NbNS (Pmmn)
functional: DFT-r2SCAN
formation energy: -1.04 eV per atom